Calculated properties

Q: What does r2SCAN give for the hafnium nickel silicide HfNi9Si2 (space group P4/mmm, no. 123) (remark: metallic, and in good metals electrons carry most of the heat)?
A: The B/G is 2.20, the longitudinal sound velocity is 6.15 km s⁻¹, the speed of sound (transverse waves) is 3.27 km s⁻¹, the average speed of sound is 3.65 km s⁻¹, the Debye temperature (Θ_D) is 487 K and the κ_L,min is 1.4 W/m·K.